- Al$_4$FeMn [P4/mmm]: GGA-PBEsol electronic DOS in a window of about ±0.4 eV centered on the Fermi energy 0.524 states/eV per atom, spin polarisation near the Fermi level -44.08 %, highest spin magnetic moment among all atomic sites 1.077 μB
- Ba2Ga3Si [P-6m2]: GGA-PBEsol electronic DOS in a window of about ±0.4 eV centered on the Fermi energy 0.593 states/eV per atom
- IrLa$_2$Ni$_4$Sb$_3$ [P$\bar{4}$m2], Sn$_{\mathrm{Sb}}$ defect (4-fold site), 8.33% Sn: DFT-LDA electronic DOS in a window of about ±0.4 eV centered on the Fermi energy 0.893 states/eV per atom
- B$_3$Ba$_4$N$_6$Sr [Im$\bar{3}$m], Ca$_{\mathrm{Ba}}$ defect, 1 in 8: r²SCAN electronic DOS in a window of about ±0.4 eV centered on the Fermi energy 0.435 states/eV per atom
- MgSnIn4S8 [R3m]: OFR2 electronic DOS in a window of about ±0.4 eV centered on the Fermi energy 0.173 states/eV per atom
- Au5Sn [R32]: BEEF-vdW electronic DOS in a window of about ±0.4 eV centered on the Fermi energy 0.279 states/eV per atom
- Sr3Cu2O7 [I4/mmm]: HSE electronic DOS in a window of about ±0.4 eV centered on the Fermi energy 0.145 states/eV per atom
- HfZr2MoN4 [P3m1], Ti substituting for Hf, 1 in 4: GGA-PBEsol electronic DOS in a window of about ±0.4 eV centered on the Fermi energy 0.510 states/eV per atom
- B$_2$C$_2$HfSr [P$\bar{3}$m1], V$_{\mathrm{Hf}}^{0}$ defect, 24-atom cell: GGA-PBEsol electronic DOS in a window of about ±0.4 eV centered on the Fermi energy 0.191 states/eV per atom
- Mg$_4$SrZn [Pmma]: HSE electronic DOS in a window of about ±0.4 eV centered on the Fermi energy 0.428 states/eV per atom
- Ag$_4$Au$_4$Hf [Cm]: r²SCAN electronic DOS in a window of about ±0.4 eV centered on the Fermi energy 0.447 states/eV per atom, excess enthalpy over a mechanical mixture of I4/mmm HfAu$_8$ and I4/mmm HfAg$_8$ -68.83 meV per atom
- BaMnP [P4/nmm], S substituting for P, 1 in 8: BEEF-vdW electronic DOS in a window of about ±0.4 eV centered on the Fermi energy 0.730 states/eV per atom, spin polarisation near the Fermi level -21.48 %, total magnetic moment per cell 11.4 μB, highest spin magnetic moment among all atomic sites 1.567 μB
- Cu$_2$SbTi [P4/mmm], V$_{\mathrm{Ti}}^{0}$ defect, 32-atom cell: r²SCAN electronic DOS in a window of about ±0.4 eV centered on the Fermi energy 0.500 states/eV per atom
- ZrNiAuAl [P-6m2], Li substituting for Ni, 1 in 8: HSE electronic DOS in a window of about ±0.4 eV centered on the Fermi energy 0.334 states/eV per atom
- Mg$_3$YZn$_3$ [P6$_3$/m]: HISS electronic DOS in a window of about ±0.4 eV centered on the Fermi energy 0.285 states/eV per atom
- Co$_4$O$_8$Sr [R$\bar{3}$m], V$_{\mathrm{O}}^{0}$ defect (site 2 of 2), 26-atom cell: r²SCAN electronic DOS in a window of about ±0.4 eV centered on the Fermi energy 0.441 states/eV per atom, spin polarisation near the Fermi level -65.93 %, total magnetic moment per cell 4 μB, highest spin magnetic moment among all atomic sites 0.628 μB
- Heusler AlCo$_2$Nb, Sb$_{\mathrm{Nb}}$ defect, 1 in 8: TM electronic DOS in a window of about ±0.4 eV centered on the Fermi energy 0.300 states/eV per atom, spin polarisation near the Fermi level 80.38 %, total magnetic moment per cell 16 μB, highest spin magnetic moment among all atomic sites 1.137 μB
- Mo$_6$NbW [P4/mmm], W$_{\mathrm{Mo}}^{0}$ defect (site 1 of 3), 32-atom cell: r²SCAN electronic DOS in a window of about ±0.4 eV centered on the Fermi energy 0.473 states/eV per atom
- RuAgSn4 [Fmmm]: HSE electronic DOS in a window of about ±0.4 eV centered on the Fermi energy 0.289 states/eV per atom
- MgRu$_2$Sn$_2$ [P4/mbm], Sn$_{\mathrm{i}}^{0}$ defect, 30-atom cell: v2-sregTM electronic DOS in a window of about ±0.4 eV centered on the Fermi energy 0.455 states/eV per atom
- MnNi6Al [P4/mmm]: MGGAC electronic DOS in a window of about ±0.4 eV centered on the Fermi energy 0.548 states/eV per atom, spin polarisation near the Fermi level -33.52 %, highest spin magnetic moment among all atomic sites 3.689 μB
- AgAu$_3$ [Cmmm], Cu$_{\mathrm{Ag}}$ defect, 1 in 8: HSE electronic DOS in a window of about ±0.4 eV centered on the Fermi energy 0.226 states/eV per atom
- La$_2$NiPt$_3$Si$_4$ [P$\bar{4}$m2], Pt$_{\mathrm{La}}^{0}$ defect, 30-atom cell: r2SCAN+SOC electronic DOS in a window of about ±0.4 eV centered on the Fermi energy 0.468 states/eV per atom
- hexagonal B$_2$Hf: rev-vdW-DF2 electronic DOS in a window of about ±0.4 eV centered on the Fermi energy 0.100 states/eV per atom